According to DFT (r2SCAN), an O atom (neighbours Ga at 1.82 Å (which has 4 O), Ga at 1.84 Å (4 O), Zn at 2.05 Å (6 O); 2.88 Å from the defect) at an O vacancy (charge 0; the missing O was bonded to 2 Ga and 1 Zn; nearest metals Ga at 1.1 Å, Zn at 2.1 Å, Ga at 2.8 Å, Ga at 3.0 Å and Ga at 3.2 Å) in amorphous InGaZnO4 (remark: not checked against measurements; a learned potential made the glass; with the core hole its sign may differ) has an initial-state O 1s core-level binding energy shift relative to the O average in the defect-free film of -0.27 eV and a ΔE_B(O 1s, initial state) with respect to the same site in the defect-free cell of -0.62 eV.